adsorbate-free Cu(111), Ge atom (in GeH3; bonded to 3 H, and to 3 Cu of the surface) of the adsorbed product of the step GeH4 → GeH3* + H*, adsorbed at an areal density of 1.14/nm² by r2SCAN ΔSCF on r2SCAN+rVV10 geometries (remark: not checked against measurements; a 3p hole stands in for the 3d one; the product may have lower forms) => shift in Ge 3d5/2 core ionisation energy (binding energy plus adsorbate-free surface work function) relative to germanium attached to 4 H in GeH4 gas -2.69 eV, Ge 3d5/2 binding-energy shift excluding final-state relaxation, with the pre-adsorption surface work function added (reference: Ge bonded to 4 H in gas-phase GeH4) 0.71 eV, final-state (FS) term of the Ge 3d5/2 CLS (ref. Ge bound to 4 H in GeH4 gas, adsorbate-free surface WF added) -3.40 eV